First-principles data

orthorhombic MnPtO₄ [Fdd2] by r2SCAN+U → calculated E_g (direct) 0.51 eV
LiTaCoIn [F-43m] by HSE06 → calculated E_g (direct) 1.85 eV